First-principles data

compound, space group, functional, largest screened d-shell local moment in the paramagnetic phase [μ_B], largest unscreened (instantaneous) d-shell local moment [μ_B]
tetragonal intermetallic ScMn2Al5, "I4/mmm, tetragonal", PBEsol+DMFT, 2.614, 3.007